Simulation summary

With HSE, we obtain for hexagonal BaMg<sub>3</sub> (P6<sub>3</sub>/mmc) (remark: doubtful: it includes the strain energy of another functional's geometry) a formation energy of 0.0 eV per atom. With r2SCAN+SOC, we obtain for orthorhombic Ga<sub>5</sub>NAs<sub>4</sub> (Imm2) (remark: doubtful: it includes the strain energy of another functional's geometry) a formation energy of -0.4 eV per atom. Calculations on Zr2TiSe3Te3 (Cm) with HSE (remark: doubtful: it includes the strain energy of another functional's geometry) yield a formation energy of -1.2 eV per atom. With HSE, we obtain for cubic ZrPt<sub>3</sub> (remark: doubtful: it includes the strain energy of another functional's geometry) a formation energy of -1.2 eV per atom. As measured, ZrPt3 (P63/mmc) has a formation enthalpy of -552 kJ/mol (298 K). Calculations on trigonal Co<sub>2</sub>In<sub>3</sub> (P-3m1) with r²SCAN yield a formation energy of 0.1 eV per atom. With rev-vdW-DF2, we obtain for tetragonal Rh<sub>4</sub>Co<sub>5</sub> (I4/mmm) (remark: doubtful: it includes the strain energy of another functional's geometry) a formation energy of 0.1 eV per atom. With GGA-PBEsol, we obtain for cubic ordered K<sub>1.75</sub>Li<sub>0.25</sub>O (P-43m) a formation energy of -1.1 eV per atom. Calculations on triclinic W<sub>6</sub>Mo<sub>3</sub>Cr<sub>3</sub>C<sub>7</sub>N<sub>5</sub> (P1) with PET-OMat-S (machine-learned potential) yield a formation energy of -0.2 eV per atom.